Calculated properties

Within r²SCAN, Cu4Au3Ge [P4/mmm] (remark: elastically unstable) is found to have a density of 13.2 g/cm³.

Within r2SCAN+rVV10, Na3TlPu2Se6 [C2/m] is found to have a hole mass (along b) of 2.0 m_e, a hole mass (along a) of 2.4 m_e and a hole mass (normal to the ab plane) of 34 m_e.